Simulation summary

| crystal | case | theory | remark | result |
|---|---|---|---|---|
| amorphous Y₂O₃ | Sc on the Y site, arithmetic mean over sites | r2SCAN | the same calculation in HSE06 failed its lab check; a learned potential made the glass | transition level above valence band (+1/0) 0.12 eV; transition level above valence band (0/-1) 3.94 eV |
| amorphous La2O3 | interstitial C, mean over sites | HSE06 | this method failed its lab check; a learned potential made the glass | transition level above valence band (+4/+3) 3.66 eV; transition level below conduction band (+4/+3) 1.13 eV; transition level above valence band (+3/+2) 2.30 eV; transition level below conduction band (+3/+2) 2.49 eV; transition level above valence band (+2/+1) 3.75 eV; transition level below conduction band (+2/+1) 1.04 eV |
| amorphous Al₂O₃ | Co on the Al site, arithmetic mean over sites | HSE06 | this method failed its lab check; a learned potential made the glass | transition level above valence band (+1/0) 0.52 eV; transition level below conduction band (+1/0) 4.95 eV; transition level above valence band (0/-1) 2.09 eV; transition level below conduction band (0/-1) 3.37 eV |
| amorphous Hf₂Si₂N₂O₅ | F interstitial, arithmetic mean over sites | r2SCAN | the same calculation in HSE06 failed its lab check in oxides; a learned potential made the glass | transition level above valence band (0/-1) 0.30 eV |
| amorphous HfO₂ | Li on the Hf site, arithmetic mean over sites | HSE06 | this method failed its lab check; a learned potential made the glass | transition level above valence band (-1/-2) 2.17 eV; transition level below conduction band (-1/-2) 3.45 eV; transition level above valence band (-2/-3) 1.70 eV; transition level below conduction band (-2/-3) 3.91 eV; transition level above valence band (-1/-3) 1.94 eV; transition level below conduction band (-1/-3) 3.68 eV |
| amorphous Si2N2O | Eu on Si's site, mean over sites | r2SCAN | the same calculation in HSE06 failed its lab check in oxides; a learned potential made the glass | transition level above valence band (0/-1) 0.74 eV; transition level above valence band (-1/-2) 2.83 eV |
| amorphous Al3O3N | interstitial Cl, mean over sites | HSE06 | this method failed its lab check in oxides; a learned potential made the glass; the carrier often lies away from the defect | transition level above valence band (+1/-1) 1.42 eV; transition level below conduction band (+1/-1) 3.15 eV |